{"formula": "monoclinic CaAuO2", "sg": "C2/m, #12", "xc": "GGA-PBEsol", "electron effective mass m* [m0]": 0.35}
{"formula": "cubic NbOsP", "sg": "F-43m, #216", "xc": "mTASK", "electron effective mass m* [m0]": 0.28}
{"formula": "monoclinic Ga2ZnSnN4", "sg": "Pm, #6", "xc": "r2SCAN meta-GGA", "electron effective mass m* [m0]": 0.11}
{"formula": "Cd2Br3Cl3", "sg": "C2", "xc": "WC", "electron effective mass m* [m0]": 1.16}
{"formula": "monoclinic BiAs2PS6", "sg": "Pm, #6", "xc": "r2SCAN+D3(BJ)", "electron effective mass m* [m0]": 0.33}
{"formula": "orthorhombic ScInCdSe3", "sg": "Cmcm, #63", "xc": "AM05", "electron effective mass m* [m0]": 0.63}
{"formula": "monoclinic YAgS2", "sg": "C2/m, #12", "xc": "WC", "electron effective mass m* [m0]": 0.92}
{"formula": "rhombohedral RbRhTe2", "sg": "R-3m, #166", "xc": "DFT-LDA", "electron effective mass m* [m0]": 0.18}